Simulation summary

When Zn4Te3Se (space group P-43m, No. 215) is calculated with r2SCAN+rVV10, the total magnetic moment per atom is 0.00 μB per atom. When CdSbP (space group P3m1, No. 156) is calculated with optB86b-vdW, the total magnetic moment per atom is 0.00 μB per atom. When Li2Cu3 (space group P-1, No. 2) is calculated with r2SCAN+rVV10, the total magnetic moment per atom is 0.00 μB per atom. When La5Pt2Al3 (space group Cmcm) is calculated with r2SCAN, the total magnetic moment per atom is 0.00 μB per atom. When CuHg2InSe4 (space group I-42m, No. 121) is calculated with r2SCAN+rVV10, the total magnetic moment per atom is 0.00 μB per atom. When ThMo2Si2C (space group P4/mmm, No. 123) is calculated with r2SCAN, the total magnetic moment per atom is 0.00 μB per atom. When Th3WN6 (space group Cmc2_1, No. 36) is calculated with r2SCAN, the total magnetic moment per atom is 0.00 μB per atom. When BiTiNbO6 (space group Pna2_1, No. 33) is calculated with HSE06, the total magnetic moment per atom is 0.00 μB per atom. When NbS2BrCl (space group P-1, No. 2) is calculated with r2SCAN+rVV10, the total magnetic moment per atom is 0.00 μB per atom. When UMg3Ir4 (space group P4/mmm, No. 123) is calculated with r2SCAN, the total magnetic moment per atom is 0.07 μB per atom. We ran r2SCAN on Ba2CdGe3 (space group Fmmm) and found that its total magnetic moment per atom is 0.00 μB per atom. When Cu3ScSe3 (space group R-3, No. 148) is calculated with HSE06, the total magnetic moment per atom is 0.00 μB per atom. We ran r2SCAN on silinaite (NaLiSi2O5·2H2O) and found that its total magnetic moment per atom is 0.00 μB per atom. When BaSb2O6 (space group P-31m, No. 162) is calculated with r2SCAN+rVV10, the total magnetic moment per atom is 0.00 μB per atom. When 3R-ZnIn2S4 is calculated with r2SCAN+rVV10, the total magnetic moment per atom is 0.00 μB per atom. We ran r2SCAN+rVV10 on BeAs2 (space group I4_122, No. 98) and found that its total magnetic moment per atom is 0.00 μB per atom. When Li2PdGa (space group F-43m, No. 216) is calculated with r2SCAN, the total magnetic moment per atom is 0.00 μB per atom. We ran r2SCAN+rVV10 on scheelite-type ThGeO4 and found that its total magnetic moment per atom is 0.00 μB per atom. We ran r2SCAN+rVV10 on Mg2Ni2Sn (space group Immm, No. 71) and found that its total magnetic moment per atom is 0.00 μB per atom. We ran r2SCAN on Ag8GeS6 (space group Pna2_1, No. 33) and found that its total magnetic moment per atom is 0.00 μB per atom. When YZn5 (space group P6/mmm) is calculated with r2SCAN, the total magnetic moment per atom is 0.00 μB per atom. We ran r2SCAN on BeCdSi2Sb4 (space group I-4, No. 82) and found that its total magnetic moment per atom is 0.00 μB per atom. We ran r2SCAN on ThB6 (space group Pm-3m, No. 221) and found that its total magnetic moment per atom is 0.00 μB per atom. We ran HSE06+D3 on wurtzite MgTe (space group P6_3mc, No. 186) and found that its total magnetic moment per atom is 0.00 μB per atom.